Computed values

tetragonal RbKHfCl6 (I-4) | GGA-PBEsol (remark: doubtful) | mh* (harmonic average over directions) 2.158 mₑ
WMo2Se4Te2 (P3m1), +2.4% uniaxial strain along [11-20] | r2SCAN+D3(BJ) | mh* (harmonic average over directions) 0.796 mₑ | strain energy 5.789 meV per atom | applied uniaxial stress (σ > 0 for tension) 3.435 GPa